{"compound": "Pb3Sn2S2Se3", "space_group": "R3m", "system": "(11-20) face, 6.3 Å slab", "method": "DFT (PBEsol)", "remark": "doubtful: the cells may differ in a second way, such as a distortion that only some of them made, so their differences needn't come from the stated change", "E_vac − E_CBM [eV]": 3.99}
{"compound": "Cs2KRhF6", "space_group": "Fm-3m", "system": "(110) face, 12.7 Å slab", "method": "DFT (PBEsol)", "E_vac − E_CBM [eV]": 2.67}
{"compound": "MgHfAs2", "space_group": "R3m", "system": "(11-20) face, 3.8 Å slab", "method": "DFT (PBEsol)", "E_vac − E_CBM [eV]": 4.49}
{"compound": "Pt3TiTeSe7", "space_group": "Cm", "system": "sheet, 1 layer", "method": "HSE06+D3(BJ)", "remark": "doubtful", "E_vac − E_CBM [eV]": 4.82}
{"compound": "WMo2S6", "space_group": "Cm", "system": "sheet, 4 layers", "method": "r2SCAN+D3(BJ)+SOC", "remark": "doubtful", "E_vac − E_CBM [eV]": 4.55}
{"compound": "silver selenate (Ag2SeO4)", "space_group": "Fddd", "system": "(001) face, 15.7 Å slab", "method": "BLYP+D3(BJ)", "E_vac − E_CBM [eV]": 5.14}
{"compound": "SrYAgSTe2", "space_group": "Cmcm", "system": "(010) surface, 21.4 Å film", "method": "DFT (PBEsol)", "E_vac − E_CBM [eV]": 2.53}
{"compound": "lithia (Li2O)", "space_group": "P4_2/mnm", "system": "(001) face, 10.7 Å slab", "method": "HSE06 hybrid DFT", "E_vac − E_CBM [eV]": 1.39}
{"compound": "SrInAlTe4", "space_group": "P4/nbm", "system": "(100) face, 12.4 Å slab", "method": "r2SCAN meta-GGA", "E_vac − E_CBM [eV]": 4.26}
{"compound": "MgMn2F6", "space_group": "R-3", "system": "(0001) face, 10.1 Å slab", "method": "HSE06 hybrid DFT", "E_vac − E_CBM [eV]": 2.71}
{"compound": "Ba2AuO2I", "space_group": "R-3m", "system": "(11-20) face, 10.8 Å slab", "method": "rev-vdW-DF2", "E_vac − E_CBM [eV]": 2.24}
{"compound": "GaAlSe3", "system": "two-dimensional crystal", "method": "DFT-LDA", "E_vac − E_CBM [eV]": 4.35}
{"compound": "ordered In0.25Al0.75As0.5Sb0.5", "space_group": "R3m", "system": "(11-20) face, 6.4 Å slab", "method": "HSE06 hybrid DFT", "E_vac − E_CBM [eV]": 4.67}
{"compound": "Sb4SSeTe4", "space_group": "Cm", "system": "sheet, 1 layer", "method": "HSE06@PBE", "remark": "doubtful", "E_vac − E_CBM [eV]": 3.87}
{"compound": "Mg2VI6", "space_group": "C2/m", "system": "two-dimensional crystal, 2L", "method": "HSE06+D3(BJ)", "E_vac − E_CBM [eV]": 2.55}
{"compound": "CsRbTlSb", "space_group": "Imm2", "system": "(010) face, 9.3 Å slab", "method": "HSEsol", "E_vac − E_CBM [eV]": 2.02}